Computed values

When tetragonal ReMn₃Sr₄Si₄ (I4̄2m) is calculated with PBEsol (remark: doubtful: the cell and its end members may not have kept one structure), the excess enthalpy over a mechanical mixture of P4/nmm SrMnSi and P4/nmm SrReSi is -7.263 meV/atom.